{"formula": "NbPSe", "sg": "Immm", "case": "r2SCAN structure, axes a < b < c", "xc": "HSE06", "mean Fermi velocity [×10⁵ m/s]": 4.95}
{"formula": "hexagonal Mo₅Ge₃C", "sg": "P6₃/mcm", "case": "r2SCAN-relaxed structure", "xc": "r²SCAN + SOC", "mean Fermi velocity [×10⁵ m/s]": 3.10}
{"formula": "LaCoSi3", "sg": "I4mm", "case": "r2SCAN structure", "xc": "r²SCAN + SOC", "mean Fermi velocity [×10⁵ m/s]": 5.36}
{"formula": "orthorhombic TiNiGe", "sg": "Pnma", "case": "at the r2SCAN equilibrium geometry, lattice constants ordered b < a < c", "xc": "HSE06", "remark": "its Fermi surface is small, so slight doping could change this greatly", "mean Fermi velocity [×10⁵ m/s]": 2.98}
{"formula": "tetragonal La₃V₂N₆", "sg": "I4/mmm", "case": "r2SCAN-relaxed structure", "xc": "r2SCAN", "mean Fermi velocity [×10⁵ m/s]": 4.34}
{"formula": "MnP-type MoAs", "sg": "Pnma", "case": "r2SCAN structure, axes b < a < c", "xc": "r2SCAN", "mean Fermi velocity [×10⁵ m/s]": 3.62}
{"formula": "hexagonal La₃ZrSb₅", "sg": "P6₃/mcm", "case": "r2SCAN-relaxed structure", "xc": "PBEsol", "remark": "without dispersion, so weakly bound layers or chains may lie too far apart", "mean Fermi velocity [×10⁵ m/s]": 6.17}
{"formula": "hexagonal Zr₅InPb₃", "sg": "P6₃/mcm", "case": "r2SCAN-relaxed structure", "xc": "HSE06", "mean Fermi velocity [×10⁵ m/s]": 4.10}
{"formula": "β-tungsten monoboride", "sg": "Cmcm", "case": "r2SCAN-relaxed structure, c < a < b", "xc": "HSE06", "mean Fermi velocity [×10⁵ m/s]": 9.11}
{"formula": "CaZnSi", "sg": "P63/mmc", "case": "r2SCAN structure", "xc": "HSE06", "remark": "its Fermi surface is small, so slight doping could change this greatly", "mean Fermi velocity [×10⁵ m/s]": 4.13}
{"formula": "orthorhombic YPdAl", "case": "at the r2SCAN equilibrium geometry, lattice constants ordered b < a < c", "xc": "r2SCAN", "mean Fermi velocity [×10⁵ m/s]": 4.89}
{"formula": "tetragonal LaCo₂B₂", "sg": "I4/mmm", "case": "r2SCAN-relaxed structure", "xc": "PBEsol", "mean Fermi velocity [×10⁵ m/s]": 4.19}
{"formula": "monoclinic cobalt monogermanide", "case": "r²SCAN geometry, b < c < a setting", "xc": "HSE06", "mean Fermi velocity [×10⁵ m/s]": 7.03}
{"formula": "HfSb", "sg": "P213", "case": "r2SCAN structure", "xc": "r²SCAN + SOC", "mean Fermi velocity [×10⁵ m/s]": 6.03}
{"formula": "orthorhombic Ca₂Pd₂Ag", "sg": "Immm", "case": "relaxed using the r2SCAN functional, a the shortest axis and c the longest", "xc": "PBEsol", "mean Fermi velocity [×10⁵ m/s]": 7.66}
{"formula": "monoclinic Nb₂Se₃", "sg": "P2₁/m", "case": "at the r2SCAN equilibrium geometry, lattice constants ordered b < a < c", "xc": "r²SCAN + SOC", "mean Fermi velocity [×10⁵ m/s]": 2.75}